| Formula | Symmetry | Case | Functional | Remark | Total magnetic moment per atom [Bohr magnetons per atom] |
|---|---|---|---|---|---|
| CdMn3Te4 | P-3m1 | - | GGA-PBE | not the ground state | 1.61 |
| TiReFeCo | P4mm | - | GGA-PBEsol | - | 0.60 |
| Fe2PdZn | P4/mmm | - | GGA-PBEsol | not the ground state | 0.00 |
| antiperovskite Gd3AlC | - | biaxial ε_∥ = -0.5%, (001) plane | revPBE | - | 4.28 |
| V2ReRu | Fm-3m | on the lattice of Ta2ReRu | GGA-PBE | doubtful | 0.04 |
| Pb2ZrFeO6 | Fm-3m | - | GGA-PBE | doubtful | 0.20 |
| Mn2SbBr | P3m1 | - | rVV10 | - | 0.00 |
| CuFeSeTe | Pmm2 | - | r²SCAN+rVV10 | - | 0.94 |
| EuFe4Al8 | I4/mmm | - | PBE+U | - | 0.07 |
| CoPdGeSi | Pmm2 | in the unit cell of CoNiGeSi | WC | - | 0.03 |
| Pb2ZrRuO6 | Fm-3m | at p = 8 GPa | r²SCAN | - | 0.20 |
| FeCoNi2 | Cmmm | in the unit cell of FeCoPt2 | GGA-PBE | - | 1.54 |